formula & space group & case & functional & result \\
\hline
cubic tantalum telluride (Ta3Te) & Pm-3n, #223 & - & PBEsol & formation energy per atom 0.01 eV/atom \\
Mo2RuPtSi2 & Pmc21 & 1 + 1 superlattice & PET-MAD-S 1.6 (machine-learned potential) & mean atomic volume 14.1 Å³ per atom \\